- ordered MoPtS0.5Se2Te1.5 in Pm: MACE-MPA-0 (machine-learned potential) (remark: doubtful: it includes the strain energy of another functional's geometry) enthalpy of mixing ΔH_mix from the Pm end members Mo4SSe4Te3 and Pt4SSe4Te3 48.92 meV/atom